Computed values

We ran PBE on Co2HfSiGe (Pbcm) and found that its volume is 13.6 Å³/atom.
We ran PET-OMat-S (machine-learned potential) on Fe2IrPd (P4/mmm, tetragonal) ((001)-plane biaxial strain: +1.6%) and found that its energy relative to the unstrained cell is 3.723 meV/atom and its mean in-plane stress, positive in tension is 2.587 GPa.
When In2YAlN4 (I-4, tetragonal) is calculated with PBEsol, the mean electron mass is 0.26 m_e.
When Th2P2SeS (P21/m) (at 3 GPa) is calculated with LDA (VWN), the density of states within about 0.4 eV of the Fermi level is 0.278 states/eV per atom.
We ran r2SCAN+rVV10 on a sheet of Zr2SSe3 and found that its hole mass (harmonic mean over directions) is 0.227 m_e.
We ran HSE06 on Sc2GaAlO6 (R3, rhombohedral) and found that its calculated smallest direct gap is 6.511 eV.
We ran PBEsol on Li2TaNbO6 (R-3, rhombohedral) ((0001)-plane biaxial strain: +2.4%) and found that its lattice constant a is 5.286 Å, its lattice constant c is 13.49 Å, its density is 5.855 g/cm³, its mean distance to the nearest neighbour is 2.002 Å, its shortest distance from Nb to its first shell of neighbours is 1.988 Å and its longest distance from Nb to its first shell of neighbours is 1.988 Å.
When In3ClBr2 (P-6m2) is calculated with r2SCAN, the volume is 34.5 Å³/atom.